Within MACE-MPA-0 (machine-learned potential), GaIrLaSi (space group No. 63) is found to have a Hill-averaged shear modulus G_H of 25.29 GPa, a VRH Young's modulus of 69.05 GPa, a Poisson's ratio (Voigt–Reuss–Hill average) of 0.365, a longitudinal wave velocity of the polycrystalline aggregate of 3.719 km s⁻¹, a S-wave velocity of the polycrystalline material of 1.714 km s⁻¹ and a Debye characteristic temperature from elastic data of 209.4 K.
pyrochlore V2Y2O7 was studied in PBEsol+DMFT, where its calculated VBM–CBM gap equals 0.59 eV.
RuAlNb (space group No. 51) was studied in r2SCAN+D3(BJ)-ATM, where its formation enthalpy equals -0.34 eV/atom.
Co3MnHf2 (space group No. 194) was studied in LDA (remark: not the ground state; doubtful), where its volume per atom equals 12.7 Å³/atom.
Within rSCAN, Li2CdSiSe4 (space group I-42m) is found to have an effective mass of electrons of 0.21 m_e.
L10 MnPd (space group P4/mmm) was studied in GGA-PBEsol, where its formation enthalpy equals -0.20 eV/atom.
MoY6O12 (space group No. 148) was studied in HSE, where its calculated min. direct gap equals 3.900 eV.
TaAu5 (space group P4/mmm) was studied in r²SCAN, where its formation enthalpy equals -0.05 eV/atom.
AlBrI2 (space group P-1) (at 4 GPa) was studied in HSE06+D3, where its calculated VBM–CBM gap equals 3.43 eV.
Ga2AuPd (space group No. 123) was studied in WC (remark: doubtful), where its mean carrier speed at the Fermi energy equals 9.496 10⁵ m/s.
Within HSE, AlCd2AgSe4 (space group No. 1) (ordered P1 structure with 58% unlike-atom pairs) is found to have a relative energy E_rel (reference: Cm ordering) of -11.02 meV per atom.
Within MACE-MPA-0 (machine-learned potential), Mg2LaSmCu4 (space group P-6m2) (+1% uniaxial strain along [0001], other dimensions held) is found to have a total energy per atom referenced to zero strain of 0.452 meV per atom and a tension-positive uniaxial stress of 0.694 GPa.
Within PET-OMat-S (machine-learned potential), SiPdGe (space group No. 62) is found to have an incompressibility of 93 GPa.
Within SCAN, RuO4 (space group No. 15) (at a pressure of 3 GPa) is found to have a calculated VBM–CBM gap of 2.67 eV.
NiVLu2O6 (space group No. 148) was studied in HSE, where its magnetization M equals 0.30 μB per atom.
Fe3Ir (space group P63/mmc) (+3% biaxial strain in the (0001) plane, other dimensions held) was studied in GGA-PBEsol, where its D(E) averaged from about 0.2 eV below to about 0.2 eV above E_F equals 1.324 states/eV per atom, its total energy per atom referenced to zero strain equals 45.06 meV per atom and its average of the two in-plane principal stresses (tension taken as positive) equals 20.50 GPa.